Computed values

Compound; Symmetry; System; Functional; Remark; Result
chalcopyrite CdSiAs2; I-42d; Y substituting for Cd, 1 in 8; r2SCAN meta-GGA; -; "lattice constant a 5.994 Å; lattice constant c 10.85 Å; mean distance from the doped site to its 4 nearest neighbours 2.760 Å; change in volume per atom 1.706 %"
Hf2MnPd9; P4/mmm; neutral Pd vacancy (site 3 of 4), 24-atom cell, from the pure elements; DFT (PBEsol); -; formation energy 2.3 eV
Ba6Pd2Zn; P-31m; (11-20) surface, 11.8 Å film; r2SCAN meta-GGA; -; work function 2.2 eV
Cu2GeTe3; Cm; -; BEEF-vdW; -; volume 28 Å³ per atom
ordered Mg2.5Zn0.5Cu2; P4/mmm; -; optPBE-vdW; -; density of states within about 0.2 eV of the Fermi level 0.313 states/eV per atom
ordered Zr0.5Ti0.5I2; Cm; atomically thin sheet, 2 monolayers; rVV10; -; cleavage energy 0.3 J/m²
Al4Ga2PN5; C2; -; DFT (PBEsol); -; highest zone-centre vibration of the computed cell 686.8 cm⁻¹
Ba2Ag4SnGe3; P-4m2; neutral silver vacancy (site 3 of 3), 40-site supercell; DFT (PBEsol); -; density of states within about 0.4 eV of the Fermi level 0.504 states/eV per atom
dolomite-type MnB2SnO6; -; neutral interstitial hydrogen, 40-site supercell; r²SCAN+rVV10; -; "net spin moment of the cell 19 μB; largest spin moment on one atom 4.388 μB"
Au7Ag6; R-3m; (10-11) surface, 13.9 Å film; DFT (PBEsol); doubtful: this method may have relaxed the cell to another structure than the given one; density of states within about 0.2 eV of the Fermi level 0.277 states/eV per atom
HfZr2N3; P-6m2; neutral antisite zirconium on the hafnium sublattice, 48-site supercell; DFT (PBEsol); -; density of states within about 0.4 eV of the Fermi level 0.246 states/eV per atom
MnP-type ZrTe; Pnma; (110)-oriented surface, 5.0 Å slab; DFT (PBEsol); -; work function 4.0 eV
VPt2S3Se3; Cm; atomically thin sheet, 1 ML; rev-vdW-DF2; -; formation energy -0.4 eV per atom
Hf4NbC5; C2/m; neutral carbon vacancy (site 1 of 3), 30-site supercell; DFT (PBEsol); doubtful: it relaxed to a cell whose proportions differ from the given one's by over 8%; density of states within about 0.4 eV of the Fermi level 0.224 states/eV per atom
Nb2F5; Im-3m; neutral niobium vacancy, 42-atom supercell, Nb-rich conditions; AM05; doubtful: it includes the strain energy of another functional's geometry; formation energy 4.0 eV
Ti3In; Pm-3m; neutral antisite indium on the titanium sublattice, 32-site supercell; DFT (PBEsol); -; density of states within about 0.4 eV of the Fermi level 1.290 states/eV per atom
TiSnS2Se2; Cm; arsenic at the sulfur position (site 3 of 3), substituted fraction x = 1/12; r2SCAN meta-GGA; -; "lattice constant a 13.65 Å; lattice constant b 7.219 Å; lattice constant c 7.892 Å; mean distance from the doped site to its 3 nearest neighbours 2.495 Å; change in volume per atom 8.358 %"
ordered Cd0.2Zn0.8O; I-4m2; -; DD-r²SCANH; -; "calculated widest gap near the Fermi level 2.358 eV; calculated gap between filled and empty levels 2.358 eV"
TaNb2Rh3; P4/mmm; neutral antisite tantalum on the niobium sublattice, 24-atom host supercell, chemical potentials taken from the elemental phases; DFT (PBEsol); -; formation energy -0.1 eV
HfPd6Al; P4/mmm; Zr substituting for Hf, 1 in 4; HISS; -; density of states within about 0.4 eV of the Fermi level 0.183 states/eV per atom
WSTe; -; neutral sulfur vacancy in a sheet, 36-atom host supercell, chemical potentials taken from the elemental phases; MS0; doubtful: it includes the strain energy of another functional's geometry; formation energy 3.0 eV
TaSiC2; Cm; (010)-oriented surface, 8.1 Å slab; r2SCAN meta-GGA; -; density of states within about 0.2 eV of the Fermi level 0.368 states/eV per atom
SrPdZnSn2; P4/nmm; -; r²SCAN+D3(BJ); -; formation energy -0.6 eV per atom
ordered MoGe0.75Si1.25; P4mm; niobium at the molybdenum position (site 4 of 4), substituted fraction x = 1/16; r2SCAN meta-GGA; -; density of states within about 0.4 eV of the Fermi level 0.176 states/eV per atom
Co3NiSiGe; Pmn2_1; neutral silicon vacancy, 24-site supercell; mTASK; -; "density of states within about 0.4 eV of the Fermi level 0.597 states/eV per atom; spin polarisation near the Fermi level -47.80 %; net spin moment of the cell 17.55 μB; largest spin moment on one atom 1.882 μB"
Np4SO3; Pm-3m; tantalum at the neptunium position (next to 4 O and 2 S), with 12.5% tantalum; DFT (PBEsol); -; "mean distance from the doped site to its 6 nearest neighbours 2.517 Å; change in volume per atom 0.185 %"
NiCu5Al6; Cmmm; (010) surface, 12.3 Å film; HSE12s; -; density of states within about 0.2 eV of the Fermi level 0.159 states/eV per atom
Ag4CuIn; P3m1; (11-20)-oriented surface, 7.3 Å slab; AM05; doubtful: it includes the strain energy of another functional's geometry; surface energy 0.9 J/m²
orthorhombic LaTiO3; Pnma; bismuth at the titanium position, substituted fraction x = 1/8; r2SCAN meta-GGA; -; density of states within about 0.4 eV of the Fermi level 0.498 states/eV per atom
Zr6N2O; Pnnm; neutral nitrogen vacancy, 36-site supercell; r2SCAN meta-GGA; -; "mean outward shift of the defect site's first shell of neighbours 0.072 Å; largest shift of a host atom 0.087 Å"
NbCo; Pnma; (010) surface, 5.9 Å film; r²SCAN+rVV10; -; work function 4.6 eV
PbSnSSe; P2/m; neutral selenium vacancy, 32-site supercell; r2SCAN meta-GGA; -; "mean outward shift of the defect site's first shell of neighbours -0.174 Å; largest shift of a host atom 0.455 Å"